DFT results

r2SCAN run on YRuGe2 (P21/m) finished: interband contribution to ε2 at 3 eV = 11, interband contribution to ε2 at 5 eV = 9.4
r²SCAN+rVV10 run on K2S4Zr (Pbca, #61) finished: G = 13.9 GPa, E = 35.2 GPa, Poisson ratio = 0.27, D_calc = 2.74 g/cc, B = 24.7 GPa, universal anisotropy factor AU = 0.50
r2SCAN run on ordered Mg0.5Zn1.5Au (Immm, #71) finished: n(Au 5d) per atom summed over filled states = 9.8, DOS-weighted average of E − EF over occupied Au 5d states = -5.19 eV, n(Zn 3d) per atom summed over filled states = 10, DOS-weighted average of E − EF over occupied Zn 3d states = -7.63 eV
r2SCAN run on AuPd2Pt3 (C2/m, #12) finished: mean atoms-in-molecules (AIM) charge on Pd = 0.09 e, mean atoms-in-molecules (AIM) charge on Pt = -0.04 e, mean atoms-in-molecules (AIM) charge on Au = -0.07 e